Al3V in I4/mmm, vanadium on the Al site, Al(4d) site in the D0_22 phase by RPBE (remark: it's magnetic in only some functionals) => μ_V of the defect atom (local, > 0 if aligned with the cell moment) 0.00 μB
zircon-type ZrSiO4, (F_{O}–H_{i}) defect complex, lowest-energy structure taken separately for each charge by r2SCAN (remark: the pair may not be bound; not checked against measurements) => (2+/0) charge transition level above the VBM 3.06 eV, d(ET − EV)/dp, +2/0 level -6 meV/GPa, d(EC − ET)/dp, +2/0 level 34 meV/GPa
amorphous SiO2 with 4.1 F per nm², etch step (*O)SiF3 + HF(g) + NH3(g) → *OH + NH3(g) + SiF4(g) (HF breaking the last Si-O back bond, with NH3 as the proton's relay; once the site has reacted with 1 HF), at the Si that starts bonded to F at 1.56, F at 1.57, F at 1.57 and O at 1.61 Å, whose 1.61 Å bond breaks, 1.45 nm² cell by r2SCAN+rVV10 (remark: a lower adsorbed state, with the proton already passed, may exist; one patch of a glass that a learned potential made; one site of one small amorphous model; the surface is metastable, as it has a lower form) => zero-point energy correction to the co-adsorption energy of the two reactant molecules 0.16 eV
Si_Rh defect 5.2 Å below the Rh(110) surface by r2SCAN+rVV10 on rescaled rev-vdW-DF2 geometries (remark: the same calculation in rev-vdW-DF2 missed its lab check on pure metals) => reaction energy ΔE for host + Si(s) → Si-substituted host + Rh(s) -1.46 eV